Simulation summary

| Compound | Symmetry | System | Functional | Result |
|---|---|---|---|---|
| CoNiSi$_{2}$ | Pmn2$_{1}$ | neutral silicon-site vacancy (VSi) (site 2 of 2), biaxial ε$_{∥}$ = -1.5%, (100) plane in the ordered lattice's basis, cell size 32 atoms | DFT-PBEsol | density of states within about 0.4 eV of the Fermi level 0.449 states/eV per atom |
| Ni$_{2}$SeTe | R3m | free-standing 2D crystal, 1L nanosheet | optB88-vdW | computed band gap 0.0 eV |